Calculated properties

dried a-SiO2 with strained, exposed Si sites and 1.4 free OH/nm², reaction O-H* + SnCl4 → O-SnCl3* + HCl, 1.45 nm² cell | r2SCAN+rVV10 (remark: one patch of a glass that a learned potential made; the slab has a lower form) | length of the new Sn-O bond in the product 1.94 Å
hydroxylated wurtzite ZnO(0001) with 5.6×10¹⁴ cm⁻² bridging OH groups, reaction O-H* + SnMe4 → O-SnMe3* + CH4 (first ligand exchange), 1.08 nm² cell | r2SCAN+rVV10 (remark: the polar slab has an unscreened field) | length of the new Sn-O bond in the product 1.98 Å